Calculated properties

r2SCAN with semicore states run on amorphous multicomponent oxide with In, Ga and Zn cations in a mole ratio of 3:2:1, O atom (bonded to 2 In, 1 Ga and 1 Zn at 1.95 to 2.28 Å), defect-free, quenched sample 3 (remark: such values missed their lab check; a learned potential made the glass) finished: ¹⁷O quadrupole coupling C_Q (eQV_zz/h) = 1.44 MHz
r2SCAN+rVV10 with HSE06 band edges run on GaAlSb2 in P-4m2, K substitutional on Ga, an ordered alloy finished: zero-phonon line energy E_ZPL for capture of an electron by the defect with charge -1 = 0.66 eV, relaxation energy for electron capture in charge state -1 = 0.24 eV, average phonon energy ⟨ħω⟩ for electron trapping at a defect of charge -1 = 12 meV, classical barrier for electron capture by multiphonon emission at a center of charge -1 = 0.18 eV, emission linewidth at 300 K for electron capture by the -1 charge state = 0.27 eV
TASK on r2SCAN geometries run on CdTe (F-43m) with Sb on 3.12% of the Te sites (4.5×10²⁰ cm⁻³), periodic array of neutral dopants, at the undoped r2SCAN+rVV10 lattice, no spin-orbit coupling (remark: the same calculation in HSE06 missed its lab check) finished: calculated ΔE_g (undoped host, same hole density, jellium background) = 0.016 eV, shift of the absorption edge to higher energy in the dopant-free host with the same number of holes in jellium = 0.257 eV, optical effective mass of the undoped host with the same number of holes in a jellium background = 0.622 m0, unscreened plasma energy of the pristine host with as many holes and a uniform compensating background charge = 1.00 eV
r2SCAN+rVV10 on rescaled r2SCAN geometries run on iridium oxide in P42/mnm, one I atom captured by the Ir monovacancy, I next to 6 O (remark: not checked against measurements; the small cell strains the interstitial, raising its energy) finished: E_b of interstitial I to the vacancy (no ZPE, E_b > 0 for attraction) = 8.68 eV, energy released when the vacancy captures an interstitial I atom (positive if exothermic, with r²SCAN zero-point correction) = 8.69 eV
DFT-HSE06 run on Nb replacing Hf near the interface of an amorphous HfO2 layer on amorphous SiO2, 0.2 Å into the amorphous HfO2 from interface 2, at a site bonded to 7 O (remark: one site in one model; this method missed its lab check) finished: Fermi contact coupling of 93Nb at the atom carrying the most spin, charge state -2 = -411.8 MHz
DFT-HSE06 run on 2H-molybdenum disulphide, C substitutional on S, 2H polytype, at the measured lattice, charge -1, C3v symmetry finished: mean C–Mo distance (defect C to 3 Mo neighbours) = 2.039 Å
LAK on r2SCAN geometries run on amorphous In-Ga mixed oxide with a molar In-to-Ga ratio of 2:1, In atom (bonded to 5 O at 2.03 to 2.18 Å), defect-free, quenched sample 5 (remark: such values missed their lab check, which had only other elements; a learned potential made the glass) finished: ¹¹⁵In nuclear quadrupole coupling constant (C_Q) = -167 MHz
binary-encounter-Bethe (BEB) theory on G0W0 levels//ωB97X-D3(BJ) run on gaseous GaFI2, name: fluorodiiodogallium (remark: not checked against measurements) finished: electron-impact ionization rate constant (Maxwellian EEDF, T_e = 2 eV) = 5e-16 m³/s, electron-impact ionization rate constant (Maxwellian EEDF, T_e = 3 eV) = 4e-15 m³/s, electron-impact ionization rate constant (Maxwellian EEDF, T_e = 5 eV) = 2.4e-14 m³/s, electron-impact ionization rate constant (Maxwellian EEDF, T_e = 10 eV) = 1.1e-13 m³/s